GGA-PBEsol predicts that rhombohedral MgAl2SnO6 (R3, no. 146) has a lowest optical phonon at the zone centre (negative if imaginary) of 215.3 cm⁻¹, a mean electronic relative permittivity of 3.717, a long-wavelength refractive index (mean over directions) of 1.928 and a birefringence (extraordinary less ordinary index) of -0.044.
r²SCAN gives trigonal Na3ClBr2 (P-3m1, no. 164) a lowest optical phonon at the zone centre (negative if imaginary) of 64.28 cm⁻¹.
DFT-LDA predicts that rhombohedral CsAgBr2 (R-3m, no. 166) has a lowest optical phonon at the zone centre (negative if imaginary) of 66.28 cm⁻¹.
r²SCAN predicts that cubic PtN2 (Pa-3, no. 205) has a lowest optical phonon at the zone centre (negative if imaginary) of 179.4 cm⁻¹, a mean lattice thermal conductivity at 300 K of 258.8 W/(m K) and a mean lattice thermal conductivity at 300 K with a single isotope of each element of 281.2 W/(m K).
GGA-PBEsol predicts that CdHg2Zn2S5 (Imm2) has a lowest optical phonon at the zone centre (negative if imaginary) of 19.22 cm⁻¹, a mean lattice thermal conductivity at 300 K of 1.748 W/(m K) and a mean lattice thermal conductivity at 300 K with a single isotope of each element of 1.785 W/(m K).
GGA-PBEsol predicts that tetragonal CoRh2Ir (I-4m2, no. 119) has a lowest optical phonon at the zone centre (negative if imaginary) of 164.7 cm⁻¹.
GGA-PBEsol predicts that orthorhombic ordered Cd0.25Zn0.75S (Amm2, no. 38) (biaxial ε_∥ = -0.8%, (001) plane) has a lowest optical phonon at the zone centre (negative if imaginary) of 47.74 cm⁻¹, a mean electronic relative permittivity of 6.199 and a long-wavelength refractive index (mean over directions) of 2.490.
SevenNet-l3i5 (machine-learned potential) predicts that cubic VIr3 (Pm-3m, no. 221) ([001] axis strained uniaxially by -1.5%) has a lowest optical phonon at the zone centre (negative if imaginary) of 81.43 cm⁻¹.
GGA-PBEsol gives rhombohedral ordered In0.5Ga0.5P (R3m, no. 160) a lowest optical phonon at the zone centre (negative if imaginary) of 45.49 cm⁻¹.
optPBE-vdW predicts that trigonal ordered Cd0.25Zn0.75Se0.75Te0.25 (P3m1, no. 156) has a lowest optical phonon at the zone centre (negative if imaginary) of 26.18 cm⁻¹.
GGA-PBEsol predicts that cubic Ta2WIr (Fm-3m, no. 225) has a lowest optical phonon at the zone centre (negative if imaginary) of 138.3 cm⁻¹.
r²SCAN gives tetragonal Ni2CuSn (I4/mmm, no. 139) (+2% biaxial strain in (001), no Poisson relaxation) a lowest optical phonon at the zone centre (negative if imaginary) of 135.9 cm⁻¹.
GGA-PBEsol predicts that hexagonal Nb4InC2Te (P-6m2, no. 187) has a lowest optical phonon at the zone centre (negative if imaginary) of 68.63 cm⁻¹, a resistivity from phonons at 300 K (in the basal plane) of 29.15 μΩ cm, a resistivity from phonons at 300 K (along c) of 134.9 μΩ cm, an electron-phonon coupling constant λ of 0.542 and an electrons' mean free path at 300 K of 3.871 nm.
r²SCAN gives Zr2Pt2GaSb (I-42d) (+1.6% uniaxial strain along [110]) a lowest optical phonon at the zone centre (negative if imaginary) of 96.55 cm⁻¹.
r²SCAN predicts that orthorhombic Rb2PdS2 (Immm, no. 71) (under uniaxial strain of +1% in the [100] direction, other dimensions fixed) has a lowest optical phonon at the zone centre (negative if imaginary) of 56.99 cm⁻¹, a mean electronic relative permittivity of 5.119 and a long-wavelength refractive index (mean over directions) of 2.262.
HSE gives SrPtP2 (P2/m) (on the lattice of SrPtAs2) a lowest optical phonon at the zone centre (negative if imaginary) of 76.12 cm⁻¹.